Task: estimate the rev-vdW-DF2 result for CuI on Cu(111) (remark: this method missed its lab check).
Answer: energy of adsorption (negative = exothermic) -2.61 eV and reaction energy of formation from solid copper, gaseous HI and gaseous H₂ -0.95 eV

Task: estimate the CCSD(T)-corrected RPA+rSE//r2SCAN+rVV10 result for acetylacetone (enol) adsorbed on α-quartz SiO2(0001) with 9.7 geminal silanols per nm² (adsorbed as the whole molecule, 0.70 per square nanometre) (remark: this method missed its lab check).
Answer: adsorption energy, defined as E(adsorbate/surface) − E(surface) − E(free adsorbate) -0.57 eV

Task: estimate the r2SCAN+rVV10 result for a freestanding WSe₂ monolayer with adsorbed HBr (adsorbed as the whole molecule, 0.66 per square nanometre) (remark: not checked against measurements).
Answer: adsorption energy, defined as E(adsorbate/surface) − E(surface) − E(free adsorbate) -0.18 eV

Task: estimate the HSE06-D3//r2SCAN+rVV10 result for RuCpEt(CO)2 adsorbed on hydroxylated α-Al2O3(0001), with 15.3 bridging OH per nm² (adsorbed as the whole molecule, 0.73 per square nanometre) (remark: not checked against measurements).
Answer: adsorption energy, defined as E(adsorbate/surface) − E(surface) − E(free adsorbate) -0.92 eV

Q: What does ωB97M-V//r2SCAN+rVV10 give for atomic S adsorbed on hydroxylated monoclinic HfO2(-111), with 2.3 terminal OH and 2.3 bridging OH per nm² (coverage 0.76 per nm²) (remark: not checked against measurements; a bond of the surface opens)?
A: The adsorption energy, defined as E(adsorbate/surface) − E(surface) − E(free adsorbate) is -2.22 eV.

Q: What does ωB97M-V//r2SCAN+rVV10 give for Ta(NtBu)(NEt2)3 adsorbed on hydroxylated monoclinic ZrO2(-111), with 4.5 bridging OH per nm² (adsorbed as the whole molecule, 0.56 per square nanometre) (remark: not checked against measurements)?
A: The adsorption energy, defined as E(adsorbate/surface) − E(surface) − E(free adsorbate) is -1.67 eV.

Task: estimate the rev-vdW-DF2 result for HCOOH adsorbed on Ru(10-15) precovered with 0.6 cymene per nm² (1.69 nm² cell, cymene: p-cymene) (remark: this method missed its lab check on clean surfaces; an adsorbed state may be short-lived; the search may have missed a lower arrangement of the layer).
Answer: energy of adsorption (negative = exothermic) -1.37 eV

Task: estimate the rev-vdW-DF2 result for adsorbed H₂ on Ir(111) with preadsorbed CH₂CHCH₂ at 1.9 per nm² (surface cell area 1.03 nm²) (remark: this method missed its lab check on clean surfaces).
Answer: energy of adsorption (negative = exothermic) -0.08 eV and E_ads − E_ads(clean surface), positive if weaker -0.03 eV

Q: What does ωB97M-V//r2SCAN+rVV10 give for Si(100)-(2×1) with one OH and one H on each dimer (OH all on the same side of the row) and adsorbed Co(CO)₃(NO) (adsorbed as the whole molecule, 0.85 per square nanometre) (remark: not checked against measurements; at best metastable, as a reacted form is lower in r2SCAN+rVV10)?
A: The adsorption energy, defined as E(adsorbate/surface) − E(surface) − E(free adsorbate) is -0.40 eV.

Task: estimate the RPBE-D3//r2SCAN+rVV10 result for SiH₃(NiPr₂) adsorbate on NH₂/NH-terminated β-Si₃N₄(0001) (6.0 NH₂ nm⁻², 6.0 NH nm⁻²) (adsorbed as the whole molecule, 0.67 per square nanometre) (remark: not checked against measurements).
Answer: adsorption energy, defined as E(adsorbate/surface) − E(surface) − E(free adsorbate) -0.55 eV

Task: estimate the r2SCAN+rVV10 result for adsorbed GeCl₄ on clean CoSi₂(111) with a Si–Co–Si triple layer as the outermost layer (adsorbed as the whole molecule, 0.91 per square nanometre) (remark: not checked against measurements; at best metastable, as a reacted form is lower in r2SCAN+rVV10).
Answer: adsorption energy, defined as E(adsorbate/surface) − E(surface) − E(free adsorbate) -0.43 eV

Q: What does r2SCAN+rVV10//rev-vdW-DF2 give for atomic chlorine adsorbed on molybdenum (110) with iodine preadsorbed at 6.2 atoms/nm² (surface cell area 1.12 nm²) (remark: the same calculation in rev-vdW-DF2 missed its lab check on clean surfaces)?
A: The energy of adsorption (negative = exothermic) is -3.99 eV and the E_ads − E_ads(clean surface), positive if weaker is 0.58 eV.

Task: estimate the RPBE-D3//r2SCAN+rVV10 result for adsorbed N₂ on a hydroxylated wurtzite ZnO(101̄0) slab with 3.0 terminal OH, 3.0 bridging OH and 3.0 H₂O per square nanometre (adsorbed as the whole molecule, 0.75 per square nanometre) (remark: not checked against measurements).
Answer: adsorption energy, defined as E(adsorbate/surface) − E(surface) − E(free adsorbate) -0.17 eV

Task: estimate the HSE06-D3//r2SCAN+rVV10 result for Pt(MeCp)Me3 adsorbed on bare Si0.5Ge0.5(100), with buckled dimers (p(2×2)) (adsorbed as the whole molecule, 0.82 per square nanometre) (remark: the same calculation in r2SCAN+rVV10 missed its lab check; partly dissociated, with a bond stretched by over 18%; one random arrangement of the alloy; at best metastable, as a reacted form is lower in r2SCAN+rVV10).
Answer: adsorption energy, defined as E(adsorbate/surface) − E(surface) − E(free adsorbate) -2.13 eV

Task: estimate the rev-vdW-DF2 result for Al(CH₃)₃ on the Al/Sc-terminated (111) surface of Al₃Sc (remark: this method missed its lab check).
Answer: energy of adsorption (negative = exothermic) -1.07 eV and reaction energy of formation from solid aluminum, gaseous CH₄ and gaseous H₂ 0.94 eV

Task: estimate the RPBE-D3//r2SCAN+rVV10 result for Si(OEt)4 adsorbed on bare bixbyite In2O3(111) (adsorbed as the whole molecule, 0.56 per square nanometre) (remark: not checked against measurements).
Answer: adsorption energy, defined as E(adsorbate/surface) − E(surface) − E(free adsorbate) -1.42 eV